First-principles data

SrPd2In3 (space group Cmcm)
functional: r2SCAN
Drude plasma energy ħΩ_p: 4.37 eV
RMS Fermi velocity: 6.33 ×10⁵ m/s
figure of merit ρ0λ: 17.4 ×10⁻¹⁶ Ω m²
smallest intraband plasma frequency: 3.52 eV
maximum plasma frequency: 4.81 eV
resistivity scaling figure of merit ρλ for the best axis: 14.7 ×10⁻¹⁶ Ω m²

SrCaCuSe3 (space group Cmcm)
functional: r2SCAN+rVV10
Drude plasma energy ħΩ_p: 1.84 eV
RMS Fermi velocity: 2.21 ×10⁵ m/s
figure of merit ρ0λ: 33.8 ×10⁻¹⁶ Ω m²
smallest intraband plasma frequency: 1.18 eV
maximum plasma frequency: 2.46 eV
resistivity scaling figure of merit ρλ for the best axis: 20.1 ×10⁻¹⁶ Ω m²

LaMgZn11 (space group C2/m)
functional: r2SCAN
Drude plasma energy ħΩ_p: 5.16 eV
RMS Fermi velocity: 8.81 ×10⁵ m/s
figure of merit ρ0λ: 17.6 ×10⁻¹⁶ Ω m²
smallest intraband plasma frequency: 4.50 eV
maximum plasma frequency: 6.23 eV
resistivity scaling figure of merit ρλ for the best axis: 12.6 ×10⁻¹⁶ Ω m²

Hf2Zr3Rh3 (space group Immm)
functional: r2SCAN
Drude plasma energy ħΩ_p: 3.86 eV
RMS Fermi velocity: 3.39 ×10⁵ m/s
figure of merit ρ0λ: 12.5 ×10⁻¹⁶ Ω m²
smallest intraband plasma frequency: 2.68 eV
maximum plasma frequency: 4.72 eV
resistivity scaling figure of merit ρλ for the best axis: 8.01 ×10⁻¹⁶ Ω m²

HfGe (space group P63/mmc)
functional: r2SCAN
Drude plasma energy ħΩ_p: 2.77 eV
RMS Fermi velocity: 6.95 ×10⁵ m/s
figure of merit ρ0λ: 46.2 ×10⁻¹⁶ Ω m²
smallest intraband plasma frequency: 2.52 eV
maximum plasma frequency: 3.23 eV
resistivity scaling figure of merit ρλ for the best axis: 36.1 ×10⁻¹⁶ Ω m²

Sr8PtIn2 (space group C2/m)
functional: r2SCAN
Drude plasma energy ħΩ_p: 1.64 eV
RMS Fermi velocity: 2.35 ×10⁵ m/s
figure of merit ρ0λ: 47.2 ×10⁻¹⁶ Ω m²
smallest intraband plasma frequency: 1.46 eV
maximum plasma frequency: 1.77 eV
resistivity scaling figure of merit ρλ for the best axis: 42.6 ×10⁻¹⁶ Ω m²

YbCuAs2 (space group P4/nmm)
functional: r2SCAN
Drude plasma energy ħΩ_p: 3.10 eV
RMS Fermi velocity: 2.93 ×10⁵ m/s
figure of merit ρ0λ: 16.8 ×10⁻¹⁶ Ω m²
smallest intraband plasma frequency: 2.01 eV
maximum plasma frequency: 3.52 eV
resistivity scaling figure of merit ρλ for the best axis: 13.5 ×10⁻¹⁶ Ω m²

HfNbMnFe (space group P4mm)
functional: r2SCAN
Drude plasma energy ħΩ_p: 3.57 eV
RMS Fermi velocity: 5.38 ×10⁵ m/s
figure of merit ρ0λ: 21.3 ×10⁻¹⁶ Ω m²
smallest intraband plasma frequency: 2.96 eV
maximum plasma frequency: 3.84 eV
resistivity scaling figure of merit ρλ for the best axis: 18.4 ×10⁻¹⁶ Ω m²